Simulation summary

formula & theory & remark & energy barrier for the surface reaction from the adsorbed initial state [eV] \\
\hline
the reaction CH3NCH* → CH3NC* + H* on Sc/Si-terminated ScSi(010) (axes c < a < b) & optB88-vdW//rev-vdW-DF2 & the same calculation in rev-vdW-DF2 missed its lab check & 0.78 \\
W(CO)$_{2}$* → W(CO)* + CO* on W(110) & RPBE//rev-vdW-DF2 & - & 0.90 \\